Computed values

compound, space group, system, functional, result
HfPd4Zn5, P4/mmm, -, DFT (LDA), density of states within about 0.2 eV of the Fermi level 0.406 states/eV per atom
Ta, Im-3m, "Re substituting for Ta, 1 in 32", DFT-PBEsol, substitution energy -0.89 eV